{"compound": "a free-standing (100) film of 6 cation layers cut from polar orthorhombic (Pca21) HfO2", "system": "polar axis c, with 2 H2O taken up on each face per 25 Å² cell", "method": "one-shot HSE06 on r²SCAN+rVV10 orbitals and geometries", "remark": "not checked against measurements; sensitive to the arrangement of H; the k-mesh can miss a band edge", "electron affinity (EA) based on the bulk conduction band edge, averaged over the top and bottom surfaces [eV]": 0.74}